Calculated properties

DFT (PBE) gives a tetragonal WGeSi(100) slab (#107) (6.6 Å slab) a mean nearest-neighbour distance of 2.593 Å, a vertical distance between the film's topmost and bottommost nuclei of 5.210 Å and a shortest interatomic distance of 2.540 Å.

DFT (PBEsol) predicts that an orthorhombic FeCo(100) slab (#65) (8.4 Å slab) has a mean nearest-neighbour distance of 2.362 Å, a vertical distance between the film's topmost and bottommost nuclei of 6.905 Å and a shortest interatomic distance of 2.333 Å.

DFT (PBEsol) gives the (110) surface of rock-salt TiC (Fm-3m) (9.1 Å film) a mean nearest-neighbour distance of 2.078 Å, a vertical distance between the film's topmost and bottommost nuclei of 7.558 Å and a shortest interatomic distance of 2.018 Å.

DFT (PBEsol) predicts that an α-LiFeO2-type InLiO2(001) slab (9.3 Å slab) has a mean nearest-neighbour distance of 2.163 Å, a vertical distance between the film's topmost and bottommost nuclei of 7.040 Å and a shortest interatomic distance of 2.153 Å.

DFT (PBEsol) predicts that a rhombohedral AlAg(10-10) slab (#166) (5.9 Å slab) has a mean nearest-neighbour distance of 2.680 Å, a vertical distance between the film's topmost and bottommost nuclei of 4.829 Å and a shortest interatomic distance of 2.656 Å.

DFT (PBEsol) predicts that a trigonal ordered MgS0.5Te0.5(11-20) slab (#156) (10.7 Å slab) has a mean nearest-neighbour distance of 2.529 Å, a vertical distance between the film's topmost and bottommost nuclei of 9.671 Å and a shortest interatomic distance of 2.338 Å.

DFT (PBEsol) gives a rhombohedral AlZnScO4(11-20) slab (#160) (4.8 Å slab) a mean nearest-neighbour distance of 1.870 Å, a vertical distance between the film's topmost and bottommost nuclei of 3.425 Å and a shortest interatomic distance of 1.776 Å.

DFT (PBE) predicts that a gamma-TaNO(001) slab (12.9 Å slab) has a mean nearest-neighbour distance of 1.947 Å, a vertical distance between the film's topmost and bottommost nuclei of 11.18 Å and a shortest interatomic distance of 1.885 Å.

DFT (PBEsol) gives a rhombohedral CdGeP2(11-20) slab (#160) (4.0 Å slab) a mean nearest-neighbour distance of 2.303 Å, a vertical distance between the film's topmost and bottommost nuclei of 2.954 Å and a shortest interatomic distance of 2.233 Å.

DFT (PBEsol) predicts that a hexagonal PdSe(11-20) slab (#194) (7.6 Å slab) has a mean nearest-neighbour distance of 2.524 Å, a vertical distance between the film's topmost and bottommost nuclei of 5.785 Å and a shortest interatomic distance of 2.487 Å.

DFT (PBEsol) gives a trigonal Al2MgSi2(11-20) slab (#164) (8.1 Å slab) a mean nearest-neighbour distance of 2.540 Å, a vertical distance between the film's topmost and bottommost nuclei of 6.504 Å and a shortest interatomic distance of 2.477 Å.

r2SCAN meta-GGA predicts that the (11-20) surface of KSn2AsBr2 (P-6m2) (6.3 Å film) has a mean nearest-neighbour distance of 2.933 Å, a vertical distance between the film's topmost and bottommost nuclei of 4.753 Å and a shortest interatomic distance of 2.666 Å.